Ba4Nb4O11 (Cmmm)
functional: DFT-r2SCAN
D(E_F): 0.28 per eV per atom